1. HfMoN2 in P-6m2, Nb substituting for Hf, 1 in 9: optB88-vdW electronic density of states near the Fermi level (within about 0.4 eV) 0.307 states/eV per atom
2. FeCu4Al5 (010) surface in C2/m, 6.0 Å thick: DFT (PBEsol) work function Φ 4.68 eV
3. thortveitite-type indium digermanate, Sb-for-Ge substitution (Sb_{Ge}), 1/6 substitution: DFT (PBE) (remark: doubtful: it includes the strain energy of another functional's geometry) substitution energy E_sub 1.54 eV
4. AgTlSe in Pnma, (010) surface, 9.2 Å film: DFT (r2SCAN) mean nearest-neighbor separation 2.753 Å, film thickness t from the outermost nuclear positions 7.450 Å, shortest interatomic distance 2.495 Å